Compound, Space group, Functional, Formation enthalpy [eV per atom]
ThOsIrSiP, P4/nmm, DFT (r2SCAN), -1.00